First-principles data

When the neutral O interstitial (O_i) in cadmium sulfide [No. 119] ((001)-oriented, in-plane biaxial strain of +2%, supercell size 32 atoms) is calculated with PBE, the max. displacement of host atoms is 0.442 Å.

We ran HSE06@PBE on a (0 0 1)-oriented tetragonal magnesium hydride surface (15.0 Å thick film) and found that its theoretical bandgap is 4.46 eV.

We ran HSE06@PBE on a 2D slab of silicon disulfide and found that its theoretical maximum gap around the Fermi energy is 2.781 eV and its theoretical electronic gap between occupied and empty levels is 2.781 eV.

We ran LDA on a (1 0 1)-oriented H4 Li2 Pd1 surface [No. 139] (3.7 Å thick film) and found that its theoretical Eg^dir is 2.631 eV.

We ran PW91 on a neutral W-on-Mo antisite (W_Mo) in ordered W0.5Mo0.5B2 [No. 160] (24-site supercell, all Δμ = 0 relative to the elemental phases) (remark: doubtful: it includes the strain energy of another functional's geometry) and found that its E_form is 0.33 eV.

When Bi1 Na1 S1 Se1 [No. 160] is calculated with AM05, the lowest ω_opt(Γ) (< 0 if imaginary) is 88.59 cm-1.

We ran PBE on the (11-20) surface of Cu2InAlO4 [P-3m1] (6.2 Å film) and found that its surface energy γ is 0.57 J/m2.

We ran PBE0@PBE on a neutral S vacancy defect (Vac_S) (next to 1 Cd and 3 Hg) in Cd5 Hg1 S2 Se4 [No. 156] (36 atoms/cell) and found that its theoretical maximum gap around the Fermi energy is 2.309 eV and its theoretical electronic gap between occupied and empty levels is 2.309 eV.

We ran r²SCAN on Pt1 S4 Sn1 [No. 12] (remark: doubtful: it includes the strain energy of another functional's geometry) and found that its E_form is -0.50 eV per atom.

When Au4 Bi1 Ga2 Sb1 Sn4 [No. 111] is calculated with PBEsol, the Au2GaSn2Sb–Au2GaSn2Bi mixing energy (P-4m2 endmembers as reference) is -0.392 meV atom⁻¹.

When the (001) surface of Nb [Im-3m] (14.7 Å film) is calculated with LDA, the theoretical bandgap is 0.00 eV. Measurements on bulk Nb (Im-3m) find a band gap of 0 eV (a metal, no gap).

We ran PBE on a (11-20)-oriented Cd5 S3 Se1 Te1 surface [No. 160] (8.5 Å thick film) and found that its ionization energy is 5.53 eV.